| crystal | symmetry | case | theory | remark | formation energy [eV/atom] |
|---|---|---|---|---|---|
| Zr2NbC2N | I4/mmm | - | HSE06 | - | -1.08 |
| hexagonal BaMgAs2 | P-6m2 | - | PBEsol | - | -0.71 |
| orthorhombic TiV3C4 | Pmm2 | - | PBEsol | - | 0.05 |
| tetragonal LaLuH4 | P4/mmm | 1:1 superlattice | HSE06 | doubtful: it includes the strain energy of another functional's geometry | -0.72 |
| tetragonal Zr2RuHg | P4/mmm | - | PET-OMat-S (machine-learned potential) | - | -0.37 |
| BiSb3Se2Te4 | Pm | - | PBEsol+D3(BJ) | - | -0.21 |
| cubic MnCoNiIn | F-43m | - | HSE06 | - | -0.26 |
| rhombohedral Ti6WO12 | R-3 | - | r2SCAN+D3(BJ) | - | -3.01 |